1. vacancy-compensated Ca-doped Pca2₁ ZrO2, Ca on 3.12% of cation sites and vacancies on 1.56% of O sites, (001) film, +1% biaxial strain, one Zr31CaO63 SQS: r2SCAN+rVV10 (remark: not checked against measurements) mean static permittivity (at fixed strain) 26.1, static permittivity normal to the film (at fixed strain) 28.4, mean optical permittivity 4.98, static permittivity along the long axis a (at fixed strain) 22.0, static permittivity along b (at fixed strain) 28.0, static permittivity along the polar axis c (at fixed strain) 28.4
2. polar orthorhombic (Pca2_1) HfO2, Gd on 6.25% of cation sites, Si on 3.12% of cation sites, compensating O vacancies on 1.56% of O sites, relaxed lattice parameters and positions (zero stress), one Hf29Gd2SiO63 SQS, no configurational averaging: DFT (PBEsol) mean static permittivity (at fixed strain) 23.2, static permittivity along the long axis a (at fixed strain) 20.1, static permittivity along b (at fixed strain) 24.9, static permittivity along the polar axis c (at fixed strain) 24.5
3. a (001) superlattice of anatase TiO2 and SnO2, 3 and 1 cation planes in turn, stress-free, space group P-4m2, the ideal anatase cell's axes a ≤ b, single domain at 0 K and fixed strain: DFT-LDA (remark: the same calculation in r2SCAN+rVV10 missed its lab check) mean static permittivity 40.0, static permittivity normal to the layers 17.9, static permittivity along a 51.1, static permittivity along b 51.1, static permittivity along c 17.9
4. Ti-site-substituted CaTiO3 in the perovskite structure (5 Sn per 8 f.u.), single-domain crystal at 0 K modeled by one zero-stress SQS, strain held fixed, space group P1, pseudocubic lattice constants a ≤ b ≤ c: r2SCAN+rVV10 with PBEsol's Born charges and ε∞ (remark: this method missed its lab check; r2SCAN+rVV10 overestimates undoped CaTiO3's permittivity) mean static permittivity 27.3, static permittivity along a 34.9, static permittivity along b 21.9, static permittivity along c 25.1
5. vacancy-compensated Y-doped Pca2₁ ZrO2, Y on 6.25% of cation sites and vacancies on 1.56% of O sites, (001) film, +1% biaxial strain, one Zr30Y2O63 SQS: r2SCAN+rVV10 (remark: not checked against measurements) mean static permittivity (at fixed strain) 26.3, static permittivity normal to the film (at fixed strain) 28.8, mean optical permittivity 4.96, static permittivity along the long axis a (at fixed strain) 21.8, static permittivity along b (at fixed strain) 28.1, static permittivity along the polar axis c (at fixed strain) 28.8
6. Al/Ta co-substituted Hf0.5Zr0.5O2 (monoclinic, P21/c) with cation fractions of 6.25% and 6.25%, respectively, relaxed lattice parameters and positions (zero stress), one Hf14Zr14Al2Ta2O64 SQS, no configurational averaging: r2SCAN+rVV10 mean static permittivity (at fixed strain) 18.9, lowest principal static permittivity (at fixed strain) 15.7, middle principal static permittivity (at fixed strain) 19.8, highest principal static permittivity (at fixed strain) 21.3
7. vacancy-compensated Ba-doped Pca2₁ Hf0.5Zr0.5O2, Ba on 3.12% of cation sites and vacancies on 1.56% of O sites, (111) film, -2% biaxial strain, one Zr16Hf15BaO63 SQS: r2SCAN+rVV10 (remark: not checked against measurements) mean static permittivity (at fixed strain) 22.3, static permittivity normal to the film (at fixed strain) 23.6, mean optical permittivity 4.89, static permittivity along the long axis a (at fixed strain) 19.5, static permittivity along b (at fixed strain) 22.6, static permittivity along the polar axis c (at fixed strain) 24.7
8. polar orthorhombic (Pca21) Hf0.25Zr0.75O2 with Ge on 6.25% of the cation sites, relaxed lattice parameters and positions (zero stress), one Zr23Hf7Ge2O64 SQS, no configurational averaging: DFT-LDA mean static permittivity (at fixed strain) 24.9, static permittivity along the long axis a (at fixed strain) 20.3, static permittivity along b (at fixed strain) 27.1, static permittivity along the polar axis c (at fixed strain) 27.3
9. monoclinic (P21/c) Hf0.5Zr0.5O2 with La on 12.5% of the cation sites, Ge on 6.25% of the cation sites and compensating vacancies on 3.12% of the O sites, stress-free, one quasi-random Hf13Zr13La4Ge2O62 cell: DFT-LDA mean static permittivity (at fixed strain) 20.0, lowest principal static permittivity (at fixed strain) 16.8, middle principal static permittivity (at fixed strain) 21.2, highest principal static permittivity (at fixed strain) 21.8
10. polar orthorhombic (Pca21) Hf0.5Zr0.5O2 with Ti on 6.25% of the cation sites, (001) film, -3% biaxial strain, one Hf15Zr15Ti2O64 SQS: r2SCAN meta-GGA (remark: not checked against measurements) mean static permittivity (at fixed strain) 22.9, static permittivity normal to the film (at fixed strain) 24.9, mean optical permittivity 5.03, static permittivity along the long axis a (at fixed strain) 20.1, static permittivity along b (at fixed strain) 23.7, static permittivity along the polar axis c (at fixed strain) 24.9
11. ZrO2 with the monoclinic P21/c structure and 6.25% cationic substitution by Ge, film constrained in plane to the (111) net of the polar phase, biaxially strained by 0%, own lowest-energy orientation, alloy modeled by one Zr30Ge2O64 SQS: r2SCAN+rVV10 (remark: not checked against measurements; the monoclinic phase is strongly distorted) mean static permittivity (at fixed strain) 28.9, static permittivity normal to the film (at fixed strain, with its long axis at about 55° to the film's normal, its twofold axis at about 55° to the film's normal and the normal within its acute angle) 24.6, mean optical permittivity 4.85, lowest principal static permittivity (at fixed strain) 18.4, middle principal static permittivity (at fixed strain) 26.6, highest principal static permittivity (at fixed strain) 41.6
12. vacancy-compensated Sc-doped Pca2₁ Hf0.5Zr0.5O2, Sc on 6.25% of cation sites and vacancies on 1.56% of O sites, (001) film, +1% biaxial strain, one Hf15Zr15Sc2O63 SQS: DFT (PBEsol) (remark: not checked against measurements) mean static permittivity (at fixed strain) 25.0, static permittivity normal to the film (at fixed strain) 25.9, mean optical permittivity 5.27, static permittivity along the long axis a (at fixed strain) 21.8, static permittivity along b (at fixed strain) 27.4, static permittivity along the polar axis c (at fixed strain) 25.9
13. t-phase HfO2 (space group P42/nmc), in-plane cell vectors of the polar phase's (011) plane scaled by 0% biaxial strain, own orientation of lowest energy: r2SCAN meta-GGA (remark: the same calculation in r2SCAN+rVV10 missed its lab check; functionals disagree widely) mean static permittivity (at fixed strain) 164.7, static permittivity normal to the film (at fixed strain, with its fourfold axis in the film's plane) 308.4, lowest principal static permittivity (at fixed strain) 16.5, middle principal static permittivity (at fixed strain) 169.2, highest principal static permittivity (at fixed strain) 308.4
14. tetragonal Hf0.5Zr0.5O2:Lu,Ta (P42/nmc, 12.5% Lu and 12.5% Ta relative to all cations), relaxed lattice parameters and positions (zero stress), one Hf12Zr12Lu4Ta4O64 SQS, no configurational averaging: r2SCAN+rVV10 (remark: this method missed its lab check) mean static permittivity (at fixed strain) 38.9, lowest principal static permittivity (at fixed strain) 21.7, middle principal static permittivity (at fixed strain) 44.1, highest principal static permittivity (at fixed strain) 51.0
15. Hf0.5Zr0.5O2 with the monoclinic P21/c structure and 6.25% cationic substitution by Sn, film constrained in plane to the (001) net of the polar phase, biaxially strained by -2%, own lowest-energy orientation, alloy modeled by one Hf15Zr15Sn2O64 SQS: r2SCAN meta-GGA (remark: not checked against measurements) mean static permittivity (at fixed strain) 18.0, static permittivity normal to the film (at fixed strain, with its long axis along the film's normal and its twofold axis in the film's plane) 15.4, mean optical permittivity 4.71, lowest principal static permittivity (at fixed strain) 14.9, middle principal static permittivity (at fixed strain) 19.0, highest principal static permittivity (at fixed strain) 19.9
16. tetragonal (P42/nmc) Hf0.5Zr0.5O2 with Ti on 12.5% of the cation sites, clamped to the polar phase's (001) plane at 0% biaxial strain, in its own lowest orientation, one quasi-random Hf14Zr14Ti4O64 cell: r2SCAN meta-GGA (remark: the same calculation in r2SCAN+rVV10 missed its lab check; the tetragonal cell is distorted, and is tetragonal only on average) mean static permittivity (at fixed strain) 40.6, static permittivity normal to the film (at fixed strain, with its fourfold axis in the film's plane) 50.9, lowest principal static permittivity (at fixed strain) 18.7, middle principal static permittivity (at fixed strain) 49.3, highest principal static permittivity (at fixed strain) 53.7
17. rutile TiO2 with 1 Ti replaced by Nd and 1 interstitial hydrogen in a supercell of 8 formula units, minimum-energy configuration among those tried, relaxed to σ = 0, SG P1, ideal rutile axes a ≤ b, one domain, 0 K, constant strain: r2SCAN+rVV10 with PBEsol's Born charges and ε∞ (remark: this method missed its lab check; the rutile cell is partly reconstructed; the cell is polar, so this may be a frozen ferroelectric's response; undoped rutile TiO2 comes out much too soft) mean static permittivity 47.3, static permittivity along a 40.4, static permittivity along b 44.8, static permittivity along c 56.6
18. P42/nmc tetragonal Hf0.5Zr0.5O2:(V,N), V on 6.25% of cation sites, N on 3.12% of anion sites, relaxed lattice parameters and positions (zero stress), one Hf15Zr15V2O62N2 SQS, no configurational averaging: HSE06 hybrid DFT (remark: the same calculation in r2SCAN+rVV10 missed its lab check; the tetragonal cell is distorted, and is tetragonal only on average; the cell is held, and may deform if free) mean static permittivity (at fixed strain) 47.7, lowest principal static permittivity (at fixed strain) 20.0, middle principal static permittivity (at fixed strain) 54.6, highest principal static permittivity (at fixed strain) 68.6
19. t-ZrO2 (space group P42/nmc) co-doped with 3.12% Ga and 3.12% Sc on cation sites plus 1.56% compensating V_O per O site, relaxed lattice parameters and positions (zero stress), one Zr30GaScO63 SQS, no configurational averaging: HSE06 hybrid DFT (remark: the same calculation in r2SCAN+rVV10 missed its lab check) mean static permittivity (at fixed strain) 47.3, lowest principal static permittivity (at fixed strain) 19.6, middle principal static permittivity (at fixed strain) 56.5, highest principal static permittivity (at fixed strain) 66.0
20. tetragonal HfO2:Mg,Ta (P42/nmc, 6.25% Mg and 12.5% Ta relative to all cations), relaxed lattice parameters and positions (zero stress), one Hf26Ta4Mg2O64 SQS, no configurational averaging: DFT-LDA (remark: the same calculation in r2SCAN+rVV10 missed its lab check; the tetragonal cell is distorted, and is tetragonal only on average; functionals disagree widely) mean static permittivity (at fixed strain) 40.3, lowest principal static permittivity (at fixed strain) 19.5, middle principal static permittivity (at fixed strain) 43.7, highest principal static permittivity (at fixed strain) 57.7
21. perovskite phase of SrTiO3, (111) film clamped to the lattice of CaRuO3, space group P-1, pseudocubic axes a ≤ b ≤ c, single domain at 0 K and fixed strain: r2SCAN+rVV10 with PBEsol's Born charges and ε∞ (remark: this method missed its lab check; functionals disagree over twofold along one direction; omits the quantum motion that keeps real SrTiO3 non-polar) mean static permittivity 281, static permittivity normal to the film 437, static permittivity along a 290, static permittivity along b 283, static permittivity along c 271
22. polar orthorhombic (Pca21) Hf0.5Zr0.5O2, (011) film at -3% biaxial strain, one quasi-random Hf16Zr16O64 cell: r2SCAN meta-GGA (remark: not checked against measurements) mean static permittivity (at fixed strain) 22.6, static permittivity normal to the film (at fixed strain) 24.5, mean optical permittivity 4.90, static permittivity along the long axis a (at fixed strain) 18.8, static permittivity along b (at fixed strain) 24.6, static permittivity along the polar axis c (at fixed strain) 24.3
23. monoclinic (P21/c) Hf0.5Zr0.5O2 with Al on 6.25% of the cation sites and compensating vacancies on 1.56% of the O sites, clamped to the polar phase's (001) plane at +3% biaxial strain, in its own lowest orientation, one quasi-random Hf15Zr15Al2O63 cell: DFT (PBEsol) (remark: not checked against measurements) mean static permittivity (at fixed strain) 19.2, static permittivity normal to the film (at fixed strain, with its long axis in the film's plane and its twofold axis in the film's plane) 21.1, mean optical permittivity 4.98, lowest principal static permittivity (at fixed strain) 16.5, middle principal static permittivity (at fixed strain) 19.6, highest principal static permittivity (at fixed strain) 21.4
24. polar orthorhombic (Pca21) Hf0.5Zr0.5O2 with Bi on 18.8% of the cation sites and compensating vacancies on 4.69% of the O sites, stress-free, one quasi-random Hf13Zr13Bi6O61 cell: r2SCAN+rVV10 mean static permittivity (at fixed strain) 28.5, static permittivity along the long axis a (at fixed strain) 26.5, static permittivity along b (at fixed strain) 28.7, static permittivity along the polar axis c (at fixed strain) 30.4
25. monoclinic (P21/c) Hf0.5Zr0.5O2 with La on 6.25% of the cation sites and compensating vacancies on 1.56% of the O sites, stress-free, one quasi-random Hf15Zr15La2O63 cell: r2SCAN meta-GGA mean static permittivity (at fixed strain) 19.7, lowest principal static permittivity (at fixed strain) 16.5, middle principal static permittivity (at fixed strain) 20.7, highest principal static permittivity (at fixed strain) 22.0
26. tetragonal (P42/nmc) HfO2:Ca with Ca at a cation-site fraction of 3.12% and compensating V_O at an O-site fraction of 1.56%, film constrained in plane to the (001) net of the polar phase, biaxially strained by 0%, own lowest-energy orientation, alloy modeled by one Hf31CaO63 SQS: r2SCAN meta-GGA (remark: the same calculation in r2SCAN+rVV10 missed its lab check; the tetragonal cell is distorted, and is tetragonal only on average; linear only in small fields; functionals disagree widely; the atoms moved further after the cell was relaxed, which leaves some stress) mean static permittivity (at fixed strain) 42.7, static permittivity normal to the film (at fixed strain, with its fourfold axis in the film's plane) 56.6, lowest principal static permittivity (at fixed strain) 23.8, middle principal static permittivity (at fixed strain) 40.8, highest principal static permittivity (at fixed strain) 63.6
27. Si-substituted HfO2 with the tetragonal P42/nmc structure and an Si cation fraction of 6.25%, film constrained in plane to the (001) net of the polar phase, biaxially strained by +3%, own lowest-energy orientation, alloy modeled by one Hf30Si2O64 SQS: r2SCAN meta-GGA (remark: the same calculation in r2SCAN+rVV10 missed its lab check; the tetragonal cell is distorted, and is tetragonal only on average) mean static permittivity (at fixed strain) 18.6, static permittivity normal to the film (at fixed strain, with its fourfold axis in the film's plane) 21.1, lowest principal static permittivity (at fixed strain) 14.9, middle principal static permittivity (at fixed strain) 19.4, highest principal static permittivity (at fixed strain) 21.4
28. CaTiO3 perovskite (2 Ga_Ti + 1 O vacancy per 8 f.u.), most stable configuration found, fully relaxed, Pm symmetry, pseudocubic a ≤ b ≤ c, clamped single-domain values at 0 K: r2SCAN+rVV10 with PBEsol's Born charges and ε∞ (remark: this method missed its lab check; functionals disagree over twofold along one direction; the cell is polar, so this may be a frozen ferroelectric's response; r2SCAN+rVV10 overestimates undoped CaTiO3's permittivity) mean static permittivity 118, static permittivity along a 80.5, static permittivity along b 77.3, static permittivity along c 197
29. vacancy-compensated Sc-doped Pca2₁ ZrO2, Sc on 18.8% of cation sites and vacancies on 4.69% of O sites, relaxed lattice parameters and positions (zero stress), one Zr26Sc6O61 SQS, no configurational averaging: DFT (PBEsol) (remark: a more distorted form of the stress-free polar phase is lower) mean static permittivity (at fixed strain) 29.3, static permittivity along the long axis a (at fixed strain) 23.1, static permittivity along b (at fixed strain) 28.5, static permittivity along the polar axis c (at fixed strain) 36.2
30. monoclinic (P21/c) ZrO2 with La on 6.25% of the cation sites, Ga on 6.25% of the cation sites and compensating vacancies on 3.12% of the O sites, stress-free, one quasi-random Zr28La2Ga2O62 cell: r2SCAN meta-GGA mean static permittivity (at fixed strain) 22.1, lowest principal static permittivity (at fixed strain) 18.6, middle principal static permittivity (at fixed strain) 22.4, highest principal static permittivity (at fixed strain) 25.3
31. Mg-doped m-HfO2 (P21/c), 3.12 cat% Mg, with 1.56% compensating O vacancies, film constrained in plane to the (001) net of the polar phase, biaxially strained by +3%, own lowest-energy orientation, alloy modeled by one Hf31MgO63 SQS: DFT (PBEsol) (remark: not checked against measurements) mean static permittivity (at fixed strain) 18.4, static permittivity normal to the film (at fixed strain, with its long axis in the film's plane and its twofold axis in the film's plane) 20.2, mean optical permittivity 4.86, lowest principal static permittivity (at fixed strain) 15.8, middle principal static permittivity (at fixed strain) 19.1, highest principal static permittivity (at fixed strain) 20.3
32. tetragonal (P42/nmc) ZrO2:Zn with Zn at a cation-site fraction of 6.25% and compensating V_O at an O-site fraction of 3.12%, relaxed lattice parameters and positions (zero stress), one Zr30Zn2O62 SQS, no configurational averaging: r2SCAN+rVV10 (remark: this method missed its lab check) mean static permittivity (at fixed strain) 40.4, lowest principal static permittivity (at fixed strain) 20.4, middle principal static permittivity (at fixed strain) 48.6, highest principal static permittivity (at fixed strain) 52.1